Computed values

SevenNet-0 (machine-learned potential) gives Ni7Mn (Fm-3m) a longitudinal speed of sound in a polycrystal of 5.890 km/s, a transverse speed of sound in a polycrystal of 2.869 km/s and an elastic Debye temperature of 431.7 K.

PBEsol gives Al4Zn2La2SiGe (Amm2) a longitudinal speed of sound in a polycrystal of 5.118 km/s, a transverse speed of sound in a polycrystal of 2.784 km/s and an elastic Debye temperature of 345.3 K.

PET-OMat-S (machine-learned potential) predicts that Ga3In5Sb8 (I-4m2) has a longitudinal speed of sound in a polycrystal of 3.468 km/s, a transverse speed of sound in a polycrystal of 1.917 km/s and an elastic Debye temperature of 196.2 K.

MACE-MPA-0 (machine-learned potential) predicts that AgCa2As (Fm-3m) has a longitudinal speed of sound in a polycrystal of 3.684 km/s, a transverse speed of sound in a polycrystal of 1.917 km/s and an elastic Debye temperature of 220.6 K.